Computed values

DFT-HSE06 run on rhombohedral Ba2AsI (No. 166) (remark: doubtful: it includes the strain energy of another functional's geometry) finished: formation energy = -1.72 eV per atom
DFT-HSE06 run on tetragonal BaZn2AgGe (No. 107) (remark: doubtful: it includes the strain energy of another functional's geometry) finished: formation energy = -0.30 eV per atom
MACE-MPA-0 (machine-learned potential) run on VNi2Ag (P4/mmm) finished: formation energy = 0.00 eV per atom
DFT-PBEsol run on orthorhombic Y2Pd4AlGa3 (No. 38) finished: formation energy = -0.81 eV per atom
MACE-MPA-0 (machine-learned potential) run on orthorhombic Ba2Pd3Ga (No. 25) finished: formation energy = -0.58 eV per atom
DFT-HSE06 run on trigonal BaLaPt2Zn2 (No. 164) finished: formation energy = -0.85 eV per atom
DFT (LDA) run on hexagonal TiTaAlC (No. 186) finished: formation energy = -0.71 eV per atom
DFT-r2SCAN run on trigonal BAl3N2P2 (No. 156) finished: formation energy = -0.39 eV per atom